First-principles data

TM gives Ba3Mg2ZnCu6 (C2/m) (remark: doubtful: it includes the strain energy of another functional's geometry) a mixing energy relative to BaMgCu2 and BaZnCu2 in the R-3m structure of 3.562 meV/atom.